Calculated properties

formula	symmetry	case	functional	remark	result
amorphous ternary oxide containing gallium and zinc in a mole ratio of 1 to 1	-	Ga atom (neighbours O at 1.83, 1.84, 1.86 and 1.95 Å; nearest metal Zn at 2.77 Å; 4.62 Å from the defect) at an O vacancy holding one H (charge 0; as H on metal; the missing O was bonded to 1 Ga and 2 Zn; nearest metals Ga at 1.7 Å, Zn at 2.0 Å, Zn at 2.1 Å, Ga at 2.9 Å and Zn at 3.3 Å)	r2SCAN	a learned potential made the glass; it may ionize in a larger cell; this form is never the stable one in HSE06	s contribution to the local spin moment in the PAW sphere 0.005 electrons; p component of the local spin magnetization in the PAW sphere 0.002 electrons; d-orbital spin population in the atom's PAW sphere 0.000 electrons
amorphous oxide with a metal composition of In:Ga:Zn = 3:2:1	-	O atom (bonded to 2 In and 1 Ga; 3.78 Å from the defect) at interstitial H (charge -1; as H on metal; nearest metals Ga at 1.7 Å, In at 2.1 Å, In at 2.1 Å, In at 2.9 Å and Ga at 3.2 Å)	r2SCAN	such values missed their lab check; a learned potential made the glass; usually not the lowest form at this charge	NQCC C_Q for ¹⁷O 1.91 MHz; quadrupolar asymmetry parameter ηQ 0.34
one hydrogen atom incorporated on the silicon sublattice of TiSi at 5.0 Å below the Si/Ti-terminated (210) face	-	axes b < c < a, H sits at the side of the vacancy, whose formation is included	r²SCAN+rVV10 on rescaled rev-vdW-DF2 geometries	the same calculation in rev-vdW-DF2 missed its lab check on pure metals	defect formation energy of substitutional H at Si site, referenced to gaseous ½ H2 and elemental solid Si 1.94 eV
α-aluminum oxide	R-3c, No. 167	(Si_Al + Y_Al) complex, charge 0, spin 1/2, about C3 symmetry, nucleus: O with 4 Al at 1.86 to 2.00 Å, 4.91 Å from the atom with the most spin, mean of 3 alike	HSE06	this charge is never the stable one	¹⁷O A_iso -3.07 MHz; anisotropic part b of the ¹⁷O hyperfine interaction (A∥ = a_iso + 2b) -0.55 MHz; quadrupolar coupling constant χ of oxygen-17 2.89 MHz; electric field gradient asymmetry parameter 0.41; spin density integrated over the atom's Voronoi cell 0.003 electrons; integrated p spin density inside the atomic PAW sphere 0.002 electrons
PtSSe/ZrS2 van der Waals bilayer in AbC AbC stacking, upper PtSSe layer with Se facing ZrS2, S facing vacuum and Pt in between	-	sites labeled bottom to top, uppercase for anions and lowercase for cations, strained to the same lattice parameter	r²SCAN+rVV10	not checked against measurements	valence band edge Ev relative to the upper vacuum level (at fractional position 0.41 along the line from Γ to K) -6.658 eV; proportion of the valence-band-edge state localised in layer 1 from the bottom 3 %; proportion of the valence-band-edge state localised in layer 2 from the bottom 97 %; conduction band edge at M with respect to the vacuum level above the slab -6.036 eV; fraction of the CBM probability density in layer 1 from the bottom 99 %; fraction of the CBM probability density in layer 2 from the bottom 1 %
amorphous In-Ga oxide (In:Ga = 2:1)	-	O atom (bonded to 2 In and 1 Ga; 3.15 Å from the defect) at interstitial H (charge -1; as H on metal; nearest metals In at 1.8 Å, In at 2.0 Å, In at 2.1 Å, Ga at 3.2 Å and In at 3.5 Å)	r2SCAN	such values missed their lab check; a learned potential made the glass; usually not the lowest form at this charge	NQCC C_Q for ¹⁷O 4.49 MHz; quadrupolar asymmetry parameter ηQ 0.50
(101) surface of α-cristobalite SiO2 with 4.9 Q³ silanols per nm²	-	reaction O-Mg(C5H5)* + N2H4 → O-Mg(NHNH2)* + CpH (co-reactant's ligand exchange; following O-H* + MgCp2 → O-Mg(C5H5)* + CpH; the grafted Mg is bonded to one O and one OH of the surface), in-plane supercell area of 1.63 nm²	r²SCAN+rVV10	-	computed initial band gap Eg of the thin slab with its surface states 4.19 eV; computed electronic gap of the thin slab model with its surface states in the TS structure 4.12 eV
reaction NH2OH + GeH(SiH3)3 → Ge(ONH2)(SiH3)3 + H2 in aqueous solution	-	1 M in pure H2O, no dissociation, no explicit solvent waters	ωB97M-V/SMD//B3LYP-D4	checked against only a few measurements	reaction free energy at 25 °C 21.0 kJ mol⁻¹; Eel(products) − Eel(reactants) 22.8 kJ mol⁻¹
one carbon atom introduced into the amorphous Ta50Si20N30 structure	-	single model cell, deepest site, distances to Ta of 2.16, 2.19, 2.21, 2.21, 2.26, 2.76 Å	r2SCAN	a most stable site has a host atom moved to another place, and a lower one may have been missed; a learned potential made the glass	Bader atomic charge q(C) -1.90 e; C partial volume (approx.) 6.5 Å³; maximum atomic displacement in the host (occurring for N) 3.14 Å
bixbyite yttria	-	(Si_Y + Zr_Y) complex, charge 0, on the Y site with 6 O at 2.25 to 2.33 Å, atom: Si with 3 O at 1.70 to 1.71 Å and 3 Y at 2.91 to 3.02 Å, part of the defect	r2SCAN	-	ground-state q_Bader(Si) 1.84 e
HCOOH(ads) → HCO(ads) + OH(ads) on Cp-precovered Rh(111) (1.9 (Cp) per nm²)	-	in-plane cell area 1.57 nm²	harmonic transition-state theory on r²SCAN+rVV10//rev-vdW-DF2	the same calculation in rev-vdW-DF2 missed its lab check on clean surfaces' barriers; an adsorbed state may be short-lived; the slab's lower magnetic state isn't used	log₁₀ of the forward rate constant kf (s⁻¹) at 200 °C 9.9; log₁₀ of the forward rate constant kf (s⁻¹) at 300 °C 10.3; log₁₀ of the forward rate constant kf (s⁻¹) at 400 °C 10.5
periclase (magnesium oxide)	-	(Ga_Mg + N_O) complex, charge +1, spin 1/2, about C2v symmetry, nucleus: O with 6 Mg at 2.08 to 2.12 Å, 3.01 Å from the atom with the most spin, mean of 2 alike	r²SCAN on HSE06 geometries	-	quadrupolar coupling constant χ of oxygen-17 0.39 MHz; spin density integrated over the atom's Voronoi cell -0.002 electrons
Rh(PF3)2* → Rh(PF3)* + PF3* over RhSi(011) in the MnP structure type (b < a < c), Si-terminated, carrying 12.6 Si/nm²	-	in-plane cell area 1.58 nm²	harmonic transition-state theory on optB88-vdW//rev-vdW-DF2	the same calculation in rev-vdW-DF2 missed its lab check on clean surfaces' barriers; the barrier may be too high, as the path starts above the reactants' lowest state; the search may have missed a lower arrangement of the layer	log₁₀ of the forward rate constant kf (s⁻¹) at 200 °C 6.2; log₁₀ of the forward rate constant kf (s⁻¹) at 300 °C 7.4; log₁₀ of the forward rate constant kf (s⁻¹) at 400 °C 8.2; log10 of the reverse rate constant in s⁻¹ at 300 °C, per site at unit coverages 7.1
short-circuited Mo(110)/Pca2_1-HfO2(001)/Mo(110) heterostructure	-	8 cation planes thick, bcc Mo strained to fit the film, abrupt single-domain model, polarization counted from cubic fluorite, with 1 O removed for each outermost cation at its top interface, at the bottom electrode	RPBE on r²SCAN+rVV10 geometries	the same calculation in r2SCAN+rVV10 missed its lab check; includes any change in the interface's bonding	change in the interfacial barrier EC − EF on ferroelectric switching (P away from minus toward the electrode) -0.65 eV
(2×1) Ge(100) with one hydrogen atom chemisorbed on each atom of the surface dimers	-	etch step (*Ge)2(*GeH)Ge(OH) + H2O(g) → (*Ge)2Ge(OH)2 + *GeH2 (H2O breaking the Ge-Ge dimer bond), simulation cell of 1.28 nm²	HSE06-D3(BJ)//r²SCAN+rVV10	not checked against measurements	adsorption energy of the pre-reaction complex (negative if exothermic) -0.46 eV; ΔE_rxn from isolated reactants to product -0.15 eV
SnSSe (S-Sn-Se from the bottom) on ZrSe2 bilayer as its top layer slides from the AbC AbC into the AbC BcA stacking	-	sites labeled bottom to top, uppercase for anions and lowercase for cations, strained to the same lattice parameter	r²SCAN+rVV10	not checked against measurements	lattice constant 3.763 Å; ZrSe2 layer biaxial strain -0.76 %; biaxial strain of the SnSSe (S-Sn-Se from the bottom) layer 0.70 %; lone-SnSSe-layer potential step magnitude on this lattice 0.301 V; change in the electrostatic potential step (top vacuum minus bottom vacuum) -21.5 mV; 2D switchable OOP polarization (half the absolute change in dipole moment per area) 0.095 pC/m
TiSi2	Cmcm	Co migration by the vacancy mechanism, on Si's site, paired with a vacancy of Si, axes a < c < b	optB86b-vdW on r²SCAN geometries	not checked against measurements	solute–vacancy binding enthalpy at 0 K (positive when the pair is bound) -0.17 eV
amorphous InGaZnO4 with a low mass density of 4.75 g cm⁻³	-	O atom (neighbours Ga at 1.86 Å (which has 4 O), Ga at 1.87 Å (4 O), In at 2.17 Å (5 O); 2.55 Å from the defect) at an O vacancy (charge +2; the missing O was bonded to 3 In and 1 Ga; nearest metals In at 2.0 Å, In at 2.2 Å, Ga at 2.4 Å, In at 2.8 Å and Zn at 3.6 Å)	r²SCAN ΔSCF	not checked against measurements; a learned potential made the glass; includes a lasting rearrangement of the glass; without the cell's charged background, about 0.2 eV higher per unit of positive charge	O 1s core-level binding energy shift relative to the O average in the defect-free film 0.60 eV
InP (F-43m) with B on 1.56% of the In sites (3.1×10²⁰ cm⁻³)	-	periodic array of neutral dopants, at the undoped r2SCAN+rVV10 lattice, no spin-orbit coupling	LAK on r²SCAN geometries	not checked against measurements	cell volume times rms matrix element of the dopant potential between conduction states separated by 0.93 Å⁻¹ and lying 0.88 eV from the band edge 250 eV Å³
carbon vacancy close to the interface between a SiO2 overlayer and 4H-SiC(1-100)	-	0.2 Å into the 4H-SiC from interface 2, at a site bonded to 1 O + 3 Si, Fermi level at the VBM of 4H-SiC, against graphite	HISS	one site in one model; the defect moves or rebonds away from this site; includes a wider rearrangement of the stack; not checked against measurements	formation energy, charge state +1 -2.74 eV; formation energy, charge state 0 -2.29 eV; formation energy, charge state -1 2.23 eV; formation energy, charge state -2 6.31 eV
tetragonal (P42/nmc) Hf0.5Zr0.5O2:Sr with Sr at a cation-site fraction of 3.12% and compensating V_O at an O-site fraction of 1.56%	-	in-plane cell vectors of the polar phase's (111) plane scaled by -1% biaxial strain, own orientation of lowest energy, one special quasi-random Zr16Hf15SrO63 cell	HSE06 on r²SCAN+rVV10 geometries	not checked against measurements; the tetragonal cell is distorted, and is tetragonal only on average	shift of the highest occupied level from its position in the polar Pca2_1 film, using anion alignment 0.00 eV; lowest unoccupied level relative to that of the polar Pca21 film, aligned at the anions 0.35 eV
a regular Si-O bond near the interface of HfO2/SiO2 on Si(110)	-	1.0 Å into the amorphous SiO2 from interface 1, the upper (110) face of Si against SiO2, total charge 0, reaction: among the atoms of Si-O + H2O, a step that breaks O-H and forms O-H, O-Hf and Si-O	HSE06	one path at one site in one model; an end point may not be fully relaxed; may include a change elsewhere in the stack; not checked against measurements	energy difference between final and initial states, E_f − Ei 0.32 eV
O-site N near the a-Al2O3/a-In3GaZn2O8 interface	-	0.1 Å into the a-In3GaZn2O8 from interface 1	HISS	one site in one model; one charge is only metastable; the glass itself may hold the carrier; includes a wider rearrangement of the stack; an unsure charge correction; its depth differs with its charge; the same calculation in HSE06 missed its lab check	E(+3/+2) − EV, with EV of amorphous In3GaZn2O8 3.26 eV
O-site N with added F close to the a-HfO2/a-In2O3 interface	-	5.5 Å into the a-In2O3 from interface 1	HSE06	one site in one model; its depth differs with its charge	M_tot (spin) for charge state +6 0.00 μB
m-zirconium dioxide	-	Ga_Zr, defect charge -1, excluding free-carrier scattering, n_def = 1×10²⁰ cm⁻³, cell with a < b < c	HSE06 (partly with r²SCAN force constants) + T-matrix and Boltzmann transport	the same calculation in r2SCAN missed its lab check on dopants that give free carriers; the defect's scattering is probably a little low; the host's anharmonic force constants fit less well than usual	κL along b at 300 K 9.84 W/m-K
zinc-blende gallium arsenide	F-43m, No. 216	Bi_Ga, net magnetization 1 μB (q = +1), 0 μB (q = 0)	r2SCAN	-	mass-weighted displacement ΔQ between charge states +1 and 0 1.37 amu^½ Å; max. atomic displacement, +1/0 0.05 Å
amorphous CaMgSi2O6	-	reaction Ca-O + HF → Ca-F + H-O of one molecule with one Ca-O bond, at one 2.45 Å bond picked for a low product, with the attacked Ca bonded to 5 O, and the leaving O to 1 Si, 1 Mg and 1 Ca at angles of 98° and 137° to the bond	PBE0-D3(BJ) on r²SCAN+rVV10 geometries	the same calculation in r2SCAN+rVV10 missed its lab check on reaction energies; a learned potential made the glass; other bonds change too; the search is unsure in glasses with a metal; the molecule falls apart with no barrier	ΔE_rxn (vs. free molecule + empty glass, negative = favourable) -1.65 eV
amorphous Ga-Zn oxide (Ga:Zn = 1:5)	-	Ga atom (bonded to 4 O; 3.10 Å from the defect) at interstitial H (charge -1; as H on metal; nearest metals Zn at 1.5 Å, Zn at 2.0 Å, Zn at 2.7 Å, Zn at 2.8 Å and Zn at 3.0 Å)	r2SCAN	such values missed their lab check; a learned potential made the glass; usually not the lowest form at this charge	C_Q (e²qQ/h) of ⁷¹Ga 6.7 MHz; quadrupolar asymmetry parameter ηQ 0.61
antiparallel bilayer in AbC BaC stacking made of CdI2-type ZnBr2 lying on SnSe2	-	sites labeled bottom to top, uppercase for anions and lowercase for cations, strained to the same lattice parameter	rev-vdW-DF2	not checked against measurements	potential step ΔV (upper minus lower vacuum) 99.3 mV; interlayer C-mode frequency (rigid-layer approximation) 14.0 cm-1; interlayer breathing frequency ωLB in the rigid-layer model 27.0 cm-1
ligand-exchange pathway from WBr5 + TiCl4 to WBr4Cl + TiBrCl3 in the gas phase	-	-	PBE0-D3(BJ)//ωB97X-D3(BJ)	not checked against measurements; strong spin-orbit coupling is left out	ΔHr(T = 298 K) 0.4 kJ mol⁻¹
thermal ALD of HfSi on Si-terminated HfSi(210) (axes b < c < a) from Hf(CH3)2Cp2, then SiH2I2	-	doses: 10 Pa for 2 s then 100 Pa for 10 s, with 5 s purges	a mean-field microkinetic model on r²SCAN+rVV10//rev-vdW-DF2 (worse than guessing on published processes)	this model missed its lab check; the model has no sink for the precursor's carbon, so any that stays limits growth; no growth of HfSi, with solid SiC favoured; that may be false, as this functional puts deposition too far uphill	net areal density of Hf atoms added per cycle at 100 °C 0.00 atoms/nm²; net areal density of Si atoms added per cycle at 100 °C 0.00 atoms/nm²; net areal density of Hf atoms added per cycle at 200 °C 0.00 atoms/nm²; net areal density of Si atoms added per cycle at 200 °C 0.00 atoms/nm²; net areal density of Hf atoms added per cycle at 300 °C 0.00 atoms/nm²; net areal density of Si atoms added per cycle at 300 °C 0.00 atoms/nm²
amorphous oxide with a metal composition of In:Ga:Zn = 4:2:3	-	In atom (neighbours O at 2.05, 2.06, 2.07, 2.09 and 2.52 Å; nearest metal Zn at 3.18 Å; 2.58 Å from the defect) at interstitial H (charge +1; as a hydroxyl; nearest metals In at 2.6 Å, In at 2.7 Å, In at 2.8 Å, In at 2.9 Å and Ga at 3.1 Å)	r2SCAN	such values missed their lab check, which had only other elements; a learned potential made the glass	nuclear quadrupole interaction constant C_Q(¹¹⁵In) 163 MHz; quadrupolar asymmetry parameter ηQ 0.24